First-principles data

r2SCAN meta-GGA predicts that Cu₂HgZrSe₂Te₂ (Fmm2, #42) (under biaxial strain of -1% in the (100) plane) has a lowest optical phonon at the zone centre (negative if imaginary) of 24.76 cm⁻¹.
r2SCAN meta-GGA predicts that ZrAuCu2 (Pmm2) (on the lattice of ZrAuAg2) has a calculated band gap of 0.00 eV.
HSE12 gives Al₃Y (Pm-3m, #221) (same cell size and shape as Mg₃Y) a density of states within about 0.2 eV of the Fermi level of 0.559 states/eV per atom.
HSE06 hybrid DFT gives Mg₆Ti₂NbPb₃ (C2/m, #12) a density of states within about 0.4 eV of the Fermi level of 0.443 states/eV per atom and an energy of mixing from Mg2TiPb and Mg2NbPb in the P4/mmm structure of -0.915 meV/atom.
HSE06 hybrid DFT predicts that Sn2GeSi5 (P3m1) (-0.8% biaxial strain in the (0001) plane) has a lowest optical phonon at the zone centre (negative if imaginary) of 49.78 cm⁻¹.
r2SCAN+D3(BJ) gives CdPSeS2 (C2/m) a volume of 23.3 Å³/atom.
r2SCAN+D3(BJ)-ATM predicts that Na₂CdSnSe₄ (I-4, #82) (remark: doubtful: it includes the strain energy of another functional's geometry) has an energy of formation of -0.88 eV/atom.
r2SCAN+D4 predicts that InAl₃B₂As₆ (P3m1, #156) has a volume of 20.4 Å³/atom.
GGA-PBEsol gives AlB₂P₂As (I-4m2, #119) (+2% biaxial strain in (001), no Poisson relaxation) an energy relative to the unstrained cell of 10.11 meV/atom and a mean in-plane stress, positive in tension of 5.237 GPa.
DFT-LDA predicts that PtNiGe₂Si₂ (R-3m, #166) (under uniaxial strain of -1.2% in the [0001] direction) has a density of states within about 0.2 eV of the Fermi level of 0.335 states/eV per atom.
DFT-LDA predicts that ruthenium monoboride (P6₃/mmc, #194) has a volume of 9.9 Å³/atom.
HSE06 hybrid DFT predicts that InZnF₃ (Pm-3m, #221) has a calculated band gap of 3.64 eV.
HSE06 hybrid DFT predicts that HfV₂O₄ (Imma, #74) (remark: without LO-TO splitting) has a top optical phonon of 700 cm-1.
rigid-ion Morse (force field) gives strontium orthogermanate (Ama2, #40) an energy relative to the P21/c structure of 68.33 meV/atom.
r2SCAN+SOC gives Hf₂W₂CN₂ (Imm2, #44) an energy of formation of -0.71 eV/atom.
r2SCAN meta-GGA predicts that IGZO (R3m, #160) (under uniaxial strain of -4.5% in the [11-20] direction) has a mean transverse strain of 1.532 %.
HSE06 hybrid DFT gives ZrSi2 (Cmcm) a density of states within about 0.2 eV of the Fermi level of 0.208 states/eV per atom.
r2SCAN meta-GGA gives AuMgBi (C2/m, #12) (same cell size and shape as AgMgBi) a density of states within about 0.2 eV of the Fermi level of 0.330 states/eV per atom.
HLE17 predicts that NaBaSrO₆I (F-43m, #216) has a calculated band gap of 3.16 eV.
HSE06 hybrid DFT predicts that Zr₂Co₂Au (Immm, #71) (remark: doubtful: it relaxed to a cell whose proportions differ from the given one's by over 8%) has a net moment of 0.33 μB/atom.
DFT-LDA predicts that SnPt3Te8 (C2/m) (remark: doubtful: it includes the strain energy of another functional's geometry) has an energy of formation of -0.34 eV/atom.
HSE06 hybrid DFT predicts that BaGeSi (P-6m2) (remark: doubtful) has a mean Fermi velocity of 6.512 10⁵ m/s.
r2SCAN+D3(BJ) predicts that Al₄Se₃SCl₄ (P1, #1) has an energy of formation of -1.41 eV/atom.
GGA-PBEsol predicts that Sr₂EuAl (P4mm, #99) has a bulk modulus of 19 GPa.